DFT results

r2SCAN run on Ti4HfN (C2/c) finished: net magnetization = 0.00 Bohr magnetons per atom
r2SCAN run on TiAl3Na2Cs3F18 (R3m) finished: volume = 17.7 Å^3/atom
r2SCAN+U+rVV10 run on VCu2NaO4 (I-42m) finished: formation enthalpy = -1.65 eV atom⁻¹
r2SCAN run on Cs4LiMgFe2C12N12(0001) surface (R-3m) finished: surface energy per unit area = 0.26 J/m^2
r2SCAN+rVV10 run on Cu3TiP2 (P21/c) finished: calculated VBM–CBM gap = 0.00 eV
r2SCAN+rVV10 run on Ti2SiS5 (P1) (remark: the magnetic order is undecided) finished: maximum local magnetic moment = 0.25 μB, magnetic polarization J = 0.01 T, spin polarization ratio at the Fermi energy (absolute value) = 0.00 %, ferromagnetic stabilization energy relative to the lowest competing magnetic order = 1 meV per magnetic atom
r2SCAN run on Co4Fe3Si (P4/mbm) finished: maximum local magnetic moment = 3.12 μB, magnetic polarization J = 2.02 T, spin polarization ratio at the Fermi energy (absolute value) = 4 %, ferromagnetic stabilization energy relative to the lowest competing magnetic order = 174.9 meV per magnetic atom
r2SCAN run on MnCr2Ge (Cmcm) finished: calculated VBM–CBM gap = 0.00 eV
r2SCAN+rVV10 run on CoZnAg2S3 (C2) finished: net magnetization = 0.00 Bohr magnetons per atom
r2SCAN run on Zn2NiSr3Sb4 (P-1) finished: formation enthalpy = -0.78 eV atom⁻¹
r2SCAN run on ScFe2CaN3 (Cm) finished: formation enthalpy = -0.84 eV atom⁻¹
r2SCAN run on Al2ZnNaN3 (Pmn21) finished: volume = 11.8 Å^3/atom
r2SCAN run on TiCu2O4 (P2/m) finished: maximum local magnetic moment = 0.61 μB, magnetic polarization J = 0.00 T, ferromagnetic stabilization energy relative to the lowest competing magnetic order = -26.1 meV per magnetic atom
r2SCAN+rVV10 run on GaP3N6 (Pna21) finished: mass density = 3.80 g cm⁻³, ΔE vs. competing phases = -21 meV per atom, crystal binding energy relative to isolated atoms = 4.78 eV atom⁻¹
r2SCAN+rVV10 run on FeGeTe3 (R3m) finished: net magnetization = 0.00 Bohr magnetons per atom
PBEsol+DMFT at 600 K with J = 0 eV and a fixed double counting, paramagnetic run on AlCo4MoTi2 (P4/mmm), j: 0.0, double counting: fixed, bands: pbesol, kelvin: 600 finished: gap in the paramagnetic DMFT spectral function = 0.0 eV, ratio of the DMFT effective mass to the band mass = 1.36, γ_DMFT per f.u. = 45.0 mJ/(mol K²), largest long-lived local moment of the paramagnet along a single axis from dynamical mean-field theory = 0.22 μB, largest single-axis instantaneous local moment from dynamical mean-field theory = 1.62 μB